Computed values

reaction Mo(C6H6)2* → Mo(cyclo[CCHCHCHCHCH])(C6H6)* + H* on Mo(110) precovered with 4.6 H per nm², surface cell area 1.75 nm² by harmonic transition-state theory on r²SCAN+rVV10//rev-vdW-DF2 (remark: the same calculation in rev-vdW-DF2 missed its lab check on clean surfaces' barriers; any barrier to entering the layer is left out; may be too fast, as any rise to the separated fragments isn't counted) -> log10 of the unblocked reaction probability per gas-surface encounter at 300 °C (no blocking by the layer) 0.0
surface reaction Al(CH3)3(ads) → Al(CH3)2(ads) + CH3(ads) on Ru(0001) at an initial CH3 coverage of 5.9 nm⁻², surface cell area 1.02 nm² by harmonic transition-state theory on RPBE//rev-vdW-DF2 (remark: the layer rearranges into a higher form than its reference, and a lower one may exist; may be too fast, as any rise to the separated fragments isn't counted) -> log10 of the unblocked reaction probability per gas-surface encounter at 300 °C (no blocking by the layer) -13.9